Calculated properties

DFT-PBEsol predicts that copper zinc tin sulfide (Ama2, no. 40) (uniaxial strain ∥ [100]: +2.4%) has a DOS near E<sub>F</sub> (about ±0.4 eV) of 0.303 states/eV per atom, an E<sub>strained</sub> − E<sub>unstrained</sub> of 2.100 meV/atom and a uniaxial stress (+ tensile, − compressive) of 1.390 GPa.
LDA (VWN) predicts that the Pt-Cu-Ag-Ga compound Pt<sub>8</sub>Cu<sub>3</sub>AgGa<sub>4</sub> (Immm, no. 71) has a DOS near E<sub>F</sub> (about ±0.4 eV) of 0.265 states/eV per atom.
v2-sregTM gives the tantalum tin selenide TaSn<sub>3</sub>Se<sub>8</sub> (P2/m, no. 10) a DOS near E<sub>F</sub> (about ±0.4 eV) of 0.212 states/eV per atom.
DFT-r2SCAN predicts that C14 TaCo2 (P63/mmc) (+4.5% uniaxial strain along [11-20]) has a DOS near E<sub>F</sub> (about ±0.4 eV) of 1.383 states/eV per atom, an E<sub>strained</sub> − E<sub>unstrained</sub> of 25.72 meV/atom and a uniaxial stress (+ tensile, − compressive) of 14.51 GPa.
DFT-r2SCAN predicts that the La-Sc-Ni compound La<sub>2</sub>ScNi<sub>9</sub> (R-3m, no. 166) (same cell size and shape as La<sub>2</sub>YNi<sub>9</sub>) has a DOS near E<sub>F</sub> (about ±0.4 eV) of 0.967 states/eV per atom.
DFT (LDA) gives the Ni-In compound NiIn<sub>5</sub> (I4/mcm, no. 140) a DOS near E<sub>F</sub> (about ±0.4 eV) of 0.364 states/eV per atom.
OFR2 gives ZrTaBSn (P3m1, no. 156) (same cell size and shape as ZrTaCSn) a DOS near E<sub>F</sub> (about ±0.4 eV) of 0.380 states/eV per atom.
OFR2 gives ZrNbW4Cr2N4 (I4mm) (+1.2% uniaxial strain along [001]) a DOS near E<sub>F</sub> (about ±0.4 eV) of 0.368 states/eV per atom.
DFT-r2SCAN predicts that the Cu-Zn-Sn compound Cu<sub>12</sub>Zn<sub>3</sub>Sn (P4/mmm, no. 123) (under 4 GPa) has a DOS near E<sub>F</sub> (about ±0.4 eV) of 0.265 states/eV per atom.
DFT-r2SCAN gives La<sub>4</sub>Eu<sub>4</sub>Sb<sub>3</sub>As (Amm2, no. 38) a DOS near E<sub>F</sub> (about ±0.4 eV) of 2.118 states/eV per atom, a spin polarization near E<sub>F</sub> of 75.17 % and a highest spin moment of any atom of 7.019 μ_B.
DFT-r2SCAN gives the tantalum molybdenum selenide Ta<sub>4</sub>MoSe<sub>10</sub> (R3m, no. 160) a DOS near E<sub>F</sub> (about ±0.4 eV) of 0.514 states/eV per atom.
r2SCAN+SOC gives Co<sub>2</sub>CuFeLa<sub>4</sub>Ge<sub>8</sub> (Cm, no. 8) (-4.5% (001) biaxial strain) a DOS near E<sub>F</sub> (about ±0.4 eV) of 0.484 states/eV per atom.